Calculated properties

## monoclinic LN (C2/m)
SevenNet-l3i5+D3(BJ) (machine-learned potential) results
relative energy vs. the R-3 polymorph: 43.72 meV/atom

## rhombohedral yttrium scandate (R-3c)
PBEsol results
relative energy vs. the R-3 polymorph: 51.07 meV/atom

## orthorhombic potassium metaantimonate (Pnma)
PBE+D3 results
remark: doubtful: it includes the strain energy of another functional's geometry
relative energy vs. the R-3 polymorph: 161.9 meV/atom

## hexagonal diamond silicon
r²SCAN results
relative energy vs. the R-3 polymorph: -185.3 meV/atom